crystal, space group, functional, remark, highest-frequency Γ mode without LO–TO splitting [cm^-1]
Ni2CuAl5, R3m, PBEsol, without LO-TO splitting, 366
Cs2AgCl7, I4/mmm, PET-OMat-S (machine-learned potential), without LO-TO splitting, 337
Hf5In, P-62m, MACE-MPA-0 (machine-learned potential), without LO-TO splitting, 137
Sc2Rh6B, Fm-3m, PBEsol, without LO-TO splitting, 630
La2RuSi, R3m, PBEsol, without LO-TO splitting, 367
K2YO6I, Fm-3m, MACE-MPA-0 (machine-learned potential), without LO-TO splitting, 705
Fe9PtPd2, P-3m1, EAM (force field), without LO-TO splitting, 259
Hf4ZnAlN2, P-6m2, PET-OMat-S (machine-learned potential), without LO-TO splitting, 528
Sc3PtGa2Al3, P-62m, MACE-MPA-0 (machine-learned potential), without LO-TO splitting, 295
TiRu3P2, Pmc21, PBEsol, without LO-TO splitting, 486
YRuSn3, I4mm, SevenNet-l3i5 (machine-learned potential), doubtful: it relaxed to a cell whose proportions differ from the given one's by over 8%; without LO-TO splitting, 246
InGaSSe, Cm, PET-OMat-S+D3(BJ) (machine-learned potential), without LO-TO splitting, 301
Zr3Al2O, P4132, SevenNet-0 (machine-learned potential), without LO-TO splitting, 331
NaRaIrH6, F-43m, PET-MAD-S 1.6 (machine-learned potential), without LO-TO splitting, 1983
LaRh2CoGa4, R-3m, PBEsol, without LO-TO splitting, 232
CoMnS3, P21/m, PBEsol, without LO-TO splitting, 395
K2Pd3Te4, Fmmm, PBEsol, without LO-TO splitting, 220
WMo2Se3Te3, Cm, PET-OMat-S+D3(BJ) (machine-learned potential), without LO-TO splitting, 315
Sc2ZrZn, P4/mmm, PBEsol, without LO-TO splitting, 208
La2ScTiO6, P21/c, PBEsol, without LO-TO splitting, 631
TiCoNi4Al4, Cm, EAM (force field), without LO-TO splitting, 308
ZrSnS2Se2, Pmn21, rVV10, without LO-TO splitting, 302
Sc5Rh6Ga, Immm, PBEsol, without LO-TO splitting, 314
Y3CTe, Cmcm, PBEsol, without LO-TO splitting, 430
FePt4Pd4, I4/mmm, PBEsol, without LO-TO splitting, 202
ZrMnPt2, I-4m2, PBEsol, without LO-TO splitting, 235
Co5Pd2, C2/m, PBEsol, without LO-TO splitting, 278
Ir2Ni5Ga, Fmmm, PBEsol, without LO-TO splitting, 264
MgGa12, Im-3, r2SCAN, without LO-TO splitting, 253
Zr4AuGaN2, P-6m2, PBEsol, without LO-TO splitting, 517
Al2NP, R3m, MACE-MPA-0 (machine-learned potential), without LO-TO splitting, 638
Mg3Ag2Ga9, C2/m, MACE-MPA-0 (machine-learned potential), without LO-TO splitting, 198